| Formula | Space group | Case | Functional | Remark | Pair interaction energy E_int (negative values indicate attraction) [eV] |
|---|---|---|---|---|---|
| MoPt7N16 | P-1 | far pair | BEEF-vdW | doubtful: it includes the strain energy of another functional's geometry | 0.045 |